bare amorphous HfO2, tetrakis(tert-butoxo)hafnium adsorbed, 1.19 nm² cell, gas at 10 Pa by transition-state theory on HSE06-D3(BJ)//r2SCAN+rVV10 (remark: not checked against measurements; crowded by its periodic images; one patch of a glass that a learned potential made) => log₁₀ of the equilibrium fractional surface coverage of the undissociated molecule at 250 °C, reactions excluded 0.0
bare TiN(100) slab, reaction LaCp3 → C15H14La* + H* (by C-H scission, on the surface's metal atoms; LaCp3 = tris(cyclopentadienyl)lanthanum) at a full inhibitor layer of aniline (bound by aniline → C6H6N* + ½ H2; 4.5 per nm²), less one molecule per cell,, 1.78 nm² supercell by r2SCAN+rVV10 => net Bader charge of the reacting C atom at the TS -0.48 e, net Bader charge of the reacting H atom at the TS 0.39 e